According to vdW-DF, the (001) surface of TaNbC2 in I41/amd (4.4 Å film) has a DOS within ~0.2 eV of EF of 0.355 states/eV per atom. At the HSE12s level, CrCo2 in Cmcm shows a DOS within ~0.2 eV of EF of 0.678 states/eV per atom. According to DFT (r2SCAN), the (001) surface of CoPt in P4/nmm (14.4 Å film) has a DOS within ~0.2 eV of EF of 0.837 states/eV per atom, a spin polarisation of the electronic states near the Fermi level of -62.12 % and a max. atomic spin moment ms of 2.177 μB. According to DFT (PBEsol), a (10-11)-oriented film of Co2PtNi2 (thickness ≈ 9 Å, indices referred to the ordered cell) has a DOS within ~0.2 eV of EF of 1.299 states/eV per atom, a spin polarisation of the electronic states near the Fermi level of -71.90 % and a max. atomic spin moment ms of 1.971 μB. According to hybrid DFT (HSE06), the (100) surface of Sn5As4P in I4/mmm (8.0 Å film) (remark: doubtful) has a DOS within ~0.2 eV of EF of 0.299 states/eV per atom. According to DFT (r2SCAN), TaNbWSi6(1 0 0) surface in Fmm2 (thickness t = 6.9 Å) has a DOS within ~0.2 eV of EF of 0.559 states/eV per atom. At the hybrid DFT (HSE06) level, Hf3ZnGa3(0 0 1) surface in C2/m (thickness t = 12.3 Å) shows a DOS within ~0.2 eV of EF of 0.392 states/eV per atom. According to hybrid DFT (HSE06), MgIrRhAl(1 1 0) surface in F-43m (thickness t = 8.5 Å) (remark: doubtful) has a DOS within ~0.2 eV of EF of 0.393 states/eV per atom.